Simulation summary

compound	symmetry	case	method	result
TiReSeTe3	P3m1, #156	fixed TiZrSeTe3 cell	DFT (LDA)	density of states within about 0.2 eV of the Fermi energy 0.655 states/eV per atom
CaAgGa2Ge	I4mm, #107	-	DFT-PBEsol	atomic volume 20 A^3/atom